Simulation summary

## zinc-blende silicon carbide, interstitial Al, N_defect = 1e20 cm^-3, charge state +3, free-carrier scattering omitted
r2SCAN + T-matrix and Boltzmann transport results
remark: this method missed its lab check on dopants that give free carriers; the defect's scattering is probably a little low; may not be converged in the phonon mesh
loss of lattice thermal conductivity (LTC) at room temperature: 43 %
Δ(1/κ) at room temperature: 1.5 m K/kW

## cubic boron arsenide, interstitial Zn, N_defect = 1e20 cm^-3, charge state +2, free-carrier scattering omitted
r2SCAN + T-matrix and Boltzmann transport results
remark: this method missed its lab check on dopants that give free carriers
loss of lattice thermal conductivity (LTC) at room temperature: 91 %
Δ(1/κ) at room temperature: 6.9 m K/kW